DFT results

crystal, space group, case, theory, result, measured
Al1 H6 Li1 Rb2, Fm-3m, -, DFT-HSE06, calculated minimum direct energy gap 3.790 eV; hole eff. mass (directional harmonic avg.) 0.654 m₀; median energy of optical excitations 7.979 eV, -
InGaSe2, P42/m, -, M06-SX, calculated minimum direct energy gap 2.659 eV; median energy of optical excitations 5.482 eV, -
Al1 Mg2 N4 Sb1, Pmn21, "+1.5% uniaxial strain along [001], other dimensions held", DFT-HSE06, calculated minimum direct energy gap 3.046 eV; hole eff. mass (directional harmonic avg.) 1.271 m₀; E(ε) − E(0) 2.153 meV per atom; uniaxial stress σ (positive in tension) 3.854 GPa, -
Br1 Cl2 Rb1, R-3m, -1% biaxial strain in the (0001) plane, DFT-HSE06, calculated minimum direct energy gap 4.066 eV; hole eff. mass (directional harmonic avg.) 2.238 m₀; E(ε) − E(0) 0.651 meV per atom; mean in-plane stress σ∥ (positive = tensile) -0.244 GPa, -
Cs2SCl4Br2, I4/mmm, -, SCAN, calculated minimum direct energy gap 2.452 eV, -
Ca1 O3 Zn2, Immm, at 20 GPa, DFT-HSE06, calculated minimum direct energy gap 4.133 eV, -
spinel Sc2CdS4, -, -, WC, calculated minimum direct energy gap 0.840 eV, "optical gap = 2.3 eV (spinel, optical absorption)"
Cl1 In1 Se1, Pmmn, on the lattice of ScSeCl, HSE06+D3, calculated minimum direct energy gap 1.562 eV; median energy of optical excitations 6.604 eV, -